Simulation summary

VTiCN [R3m], at 5 GPa by DFT (r2SCAN) => density of states N(E) averaged over approximately EF ± 0.2 eV 0.401 states/eV per atom, average electron speed at the Fermi level 4.456 10⁵ m/s
BaSrAsI [R3m] by hybrid DFT (HSE06) => E_form -1.68 eV per atom